Calculated properties

Crystal & Symmetry & Functional & Result \\
\hline
AlInP2S8 & No. 16 & HSE06 & computed band gap 3.61 eV \\
Mo6NbTa2W3 & No. 71 & r2SCAN & plasma frequency 7.05 eV; rms Fermi velocity 7.94 ×10⁵ m/s; resistivity times mean free path 8.30 ×10⁻¹⁶ Ω m²; lowest plasma frequency 6.96 eV; highest plasma frequency 7.16 eV; resistivity times mean free path along best axis 8.12 ×10⁻¹⁶ Ω m² \\
CaMg4Si3 & No. 123 & r2SCAN & field gradient Vzz (Ca) 0.52 ×10²¹ V/m²; field gradient's asymmetry (Ca) 0.00; quadrupole coupling size (Ca) 0.514 MHz; highest NQR line (Ca) 0.110 MHz; field gradient Vzz (Mg) -0.13 ×10²¹ V/m²; field gradient's asymmetry (Mg) 0.62 \\
Mn2Na2O6Zn & No. 12 & r²SCAN + spin-orbit coupling & magnetic anisotropy constant 0.023 MJ/m³; magnetic anisotropy energy 0.0087 meV per magnetic atom; spin magnetisation 0.58 T \\
CoMgMn3O8 & No. 12 & HSE06 & sizes of the largest moments within atomic spheres (Mn) 3.37 μB \\
C10H18MnN2O8 & No. 14 & r²SCAN+rVV10 & elastic constant (C46) 0.1 GPa \\
Mn4MoV & No. 5 & r2SCAN & field gradient Vzz (V) 1.21 ×10²¹ V/m²; field gradient's asymmetry (V) 0.86; quadrupole coupling size (V) 1.53 MHz; highest NQR line (V) 0.301 MHz; field gradient Vzz (Mo) 1.77 ×10²¹ V/m²; field gradient's asymmetry (Mo) 0.75 \\
Cl8In2PaPb & No. 10 & r²SCAN+rVV10 & mean Bader charge (Pb) 1.37 e; mean Bader charge (In) 0.82 e; mean Bader charge (Pa) 2.49 e; mean Bader charge (Cl) -0.69 e \\
Ca5Pd6Sn & No. 71 & r2SCAN & plasma frequency 3.70 eV; rms Fermi velocity 5.42 ×10⁵ m/s; resistivity times mean free path 21.3 ×10⁻¹⁶ Ω m²; lowest plasma frequency 3.26 eV; highest plasma frequency 3.97 eV; resistivity times mean free path along best axis 18.3 ×10⁻¹⁶ Ω m² \\
CaGeZn & No. 194 & r2SCAN & states at the Fermi level per eV per atom of its element (Ca 3d) 0.15; states at the Fermi level per eV per atom of its element (Zn 3d) 0.002; states at the Fermi level per eV per atom of its element (Ge 4s) 0.001; states at the Fermi level per eV per atom of its element (Ge 4p) 0.043 \\
GaKO6Se2 & No. 62 & r2SCAN & formation energy -1.41 eV/atom \\
Bi2NiO6Zr & No. 14 & r²SCAN+U & shear modulus 64.4 GPa; Young's modulus 170 GPa; Poisson ratio 0.32; density 8.54 g/cm³; hydrostatic bulk modulus 156 GPa; universal anisotropy index 0.12 \\
F6FeNa2Tl & No. 146 & r²SCAN+U & energy above hull 55 meV/atom; density 4.63 g/cm³; formation energy with spin-orbit coupling -2.629 eV/atom \\
K6P4W & No. 186 & r²SCAN+rVV10 & mean Bader charge (K) 0.76 e; mean Bader charge (W) 1.11 e; mean Bader charge (P) -1.42 e \\
SrTaRh2 & P4/mmm & r2SCAN & states at the Fermi level per eV per atom of its element (Sr 4d) 0.71; states at the Fermi level per eV per atom of its element (Ta 5d) 1.05; states at the Fermi level per eV per atom of its element (Rh 4d) 0.50 \\
MnNi3Zn4 & Immm & r2SCAN & volume 12.2 Å³/atom \\
Eu3O7Sb & No. 63 & r2SCAN & magnetisation 1.38 T \\
IrNa2NiO4 & No. 10 & r²SCAN+U & formation energy -1.41 eV/atom \\
LiCaGaN2 & P21/c & r2SCAN & elastic constant (C11) 235 GPa; elastic constant (C12) 64.9 GPa; elastic constant (C13) 58.2 GPa; elastic constant (C22) 214 GPa; elastic constant (C23) 53.0 GPa; elastic constant (C33) 236 GPa \\
NRhTi2 & No. 166 & r2SCAN & electrons per atom (filled shells, Ti 3d) 2.7; band centre from the Fermi level (filled shells, Ti 3d) -2.86 eV; electrons per atom (filled shells, Rh 4d) 8.3; band centre from the Fermi level (filled shells, Rh 4d) -2.91 eV; electrons per atom (filled shells, N 2p) 4.1; band centre from the Fermi level (filled shells, N 2p) -5.67 eV \\
AlCoHfPd & No. 216 & r2SCAN & electrons per atom (filled shells, Al 3p) 2.5; band centre from the Fermi level (filled shells, Al 3p) -3.35 eV \\
YCu2Si2 & P4/nmm & r2SCAN & unscreened plasma energy of free electrons 4.76 eV; least unscreened plasma energy over polarisations 4.27 eV; lowest plasmon 16.41 eV; sunlight absorbed by an opaque piece 42 %; daylight through a 10 nm film 23 %; width of hyperbolic range 0.00 eV \\
CaFe2F10 & Pc & r²SCAN+U & elastic constant (C44) 20.9 GPa; elastic constant (C55) 13.5 GPa; elastic constant (C66) 21.3 GPa; elastic constant (C15) -0.6 GPa; elastic constant (C25) 2.2 GPa; elastic constant (C35) -14.1 GPa \\
CoMnP2 & No. 11 & r2SCAN & states at the Fermi level 0.44 per eV per atom \\
Ge2InNi3 & No. 191 & r2SCAN & mean Bader charge (Ni) -0.24 e; mean Bader charge (In) 0.56 e; mean Bader charge (Ge) 0.08 e \\
Mg4PtRh & No. 12 & r2SCAN & states at Fermi level with spin-orbit coupling 0.28 per eV per atom; cohesive energy with spin-orbit coupling 3.41 eV/atom \\
Al9Hf2Li & No. 123 & r2SCAN & states at the Fermi level 0.38 per eV per atom \\
Cu2GePt2 & No. 166 & r2SCAN & interband ε2 (0.5 eV) 13; interband ε2 (0.75 eV) 28; interband ε2 (1 eV) 36; interband ε2 (1.25 eV) 23; interband ε2 (1.5 eV) 25; interband ε2 (2 eV) 14 \\
CrNi2Te3 & No. 11 & r²SCAN+rVV10 & elastic constant (C44) 30.0 GPa; elastic constant (C55) 19.2 GPa; elastic constant (C66) 17.3 GPa; elastic constant (C15) 3.6 GPa; elastic constant (C25) 0.7 GPa; elastic constant (C35) 18.0 GPa \\
Ag2CaF4 & No. 65 & HSE06 & computed band gap 2.87 eV \\
GePd2Sn & No. 11 & r2SCAN & mean Bader charge (Pd) -0.48 e; mean Bader charge (Sn) 0.59 e; mean Bader charge (Ge) 0.37 e \\
BiCCaLa2 & No. 123 & r²SCAN+rVV10 & quadrupole coupling size (La) 196 MHz; highest NQR line (La) 42.0 MHz; field gradient Vzz (C) 1.23 ×10²¹ V/m²; field gradient's asymmetry (C) 0.00; field gradient Vzz (Bi) -10.5 ×10²¹ V/m²; field gradient's asymmetry (Bi) 0.00 \\